Computed values

rev-vdW-DF2 run on CH adsorbed on (111)-oriented, Al/Sc-terminated Al3Sc after prior adsorption of 12.1 N atoms per nm², slab cell with a surface area of 1.16 nm² (remark: the surface itself rearranges; the layer rearranges into a higher form than its reference, and a lower one may exist; the layer has a lower arrangement that the search missed; may include a further rebuilding of the surface) finished: net Bader charge of the adsorbate = -2.10 e, work-function difference between the surface with and without the adsorbate = -0.15 eV, maximum harmonic vibrational wavenumber of the adsorbate = 2947 cm^-1
rev-vdW-DF2 run on Al(CH3)3Br adsorbed on Al-terminated D023-ZrAl3(110) finished: net Bader charge of the adsorbate = -0.86 e, adsorption-induced work function change at a coverage of one adsorbate per 1.47 nm² = 0.29 eV, maximum harmonic vibrational wavenumber of the adsorbate = 3005 cm^-1
r²SCAN+rVV10 run on HNEt2 adsorbed on Ir(111), with a quarter layer of O in fcc hollows (2×2), molecular adsorption, coverage 0.98 nm⁻² finished: net Bader charge of the adsorbate = 0.27 e, ΔΦ_ads = -1.29 eV
r²SCAN+rVV10 run on NF3 adsorbed on fluorinated β-Ga2O3(010), with 2.9 terminal F and 8.7 bridging F per nm², coverage 0.73 per nm², intact (remark: the surface is metastable, as it has a lower form) finished: net Bader charge of the adsorbate = 0.07 e, ΔE_vac on adsorption = -0.35 eV
r²SCAN+rVV10 run on CO adsorbed on H-terminated 4H-SiC(000-1), with one H on each top C atom, molecular adsorption, coverage 1.02 nm⁻² finished: net Bader charge of the adsorbate = -0.01 e, ΔE_vac on adsorption = 0.00 eV
rev-vdW-DF2 run on SiH3Cl adsorbed on the N(CH3)2-precovered, Si-terminated C54-TiSi2(111) surface (3.7 N(CH3)2/nm²), slab cell with a surface area of 1.36 nm² (remark: an adsorbed state may be short-lived; it may split as it lands) finished: net Bader charge of the adsorbate = -0.01 e, work-function difference between the surface with and without the adsorbate = 0.22 eV, maximum harmonic vibrational wavenumber of the adsorbate = 2193 cm^-1
rev-vdW-DF2 run on Rh(CH2CHCHCH) on the (100) surface of rhodium finished: net Bader charge of the adsorbate = -0.21 e, adsorption-induced work function change at a coverage of one adsorbate per 1.16 nm² = -0.71 eV, maximum harmonic vibrational wavenumber of the adsorbate = 3079 cm^-1
r²SCAN+rVV10 run on Si2Cl6 adsorption complex on clean Pd(111), molecular adsorption, coverage 0.95 nm⁻² (remark: at best metastable, as a reacted form is lower in r2SCAN+rVV10) finished: net Bader charge of the adsorbate = -0.02 e, ΔΦ_ads = -0.70 eV
rev-vdW-DF2 run on SiClI* on ScSi(010) (Sc/Si termination, cell with c < a < b) finished: net Bader charge of the adsorbate = -1.19 e, adsorption-induced work function change at a coverage of one adsorbate per 1.16 nm² = 1.28 eV, maximum harmonic vibrational wavenumber of the adsorbate = 393 cm^-1
rev-vdW-DF2 run on (CH3)2NNH2 on acac-precovered Ru(0001) (2.5 acac/nm²), 1.59 nm² cell, acac: acetylacetonate finished: net Bader charge of the adsorbate = 0.21 e, work-function difference between the surface with and without the adsorbate = -0.69 eV, maximum harmonic vibrational wavenumber of the adsorbate = 3284 cm^-1
rev-vdW-DF2 run on HfHCpN adsorbed on Hf/N-terminated HfN(100) finished: net Bader charge of the adsorbate = -0.85 e, adsorption-induced work function change at a coverage of one adsorbate per 1.03 nm² = 0.47 eV, maximum harmonic vibrational wavenumber of the adsorbate = 3148 cm^-1
rev-vdW-DF2 run on Si(CH3)2 adsorbed on Pt(111) finished: net Bader charge of the adsorbate = 1.09 e, adsorption-induced work function change at a coverage of one adsorbate per 1.29 nm² = -0.66 eV, maximum harmonic vibrational wavenumber of the adsorbate = 3001 cm^-1